First-principles data

1. Fe2CoMn2Ni (space group P4mm, #99), using the Fe2CoPt2Ni cell parameters: PBEsol+SOC DOS near E_F (about ±0.2 eV) 1.491 states/eV per atom, largest local magnetic moment (spin contribution) 3.268 μ_B, magnitude of the largest atomic orbital magnetic moment 0.131 μ_B
2. BaGaAlSe4 (space group P4/nbm, #125): MACE-MPA-0 (machine-learned potential) V/N 30.1 Å3/atom